DFT results

| Compound | Symmetry | Case | Functional | Remark | Result |
|---|---|---|---|---|---|
| AgIn5 | Cmmm | (010) surface, 19.6 Å film | DFT-PBEsol | doubtful | density of states within about 0.2 eV of the Fermi level 0.380 states/eV per atom |
| Cs2VBr6 | Fm-3m | substitutional In impurity at the vanadium site (In_V), site fraction 1/4 | N12-SX | - | net spin moment of the cell 2 μB; largest spin moment on one atom 0.644 μB |
| ScZrCoSi2 | C2/m | (010) surface, 7.7 Å film | HSEsol | - | density of states within about 0.2 eV of the Fermi level 0.471 states/eV per atom |
| (100)-oriented Ti4Co surface | I4/m | film thickness 3.5 Å | DFT (LDA) | - | calculated band gap 0.00 eV |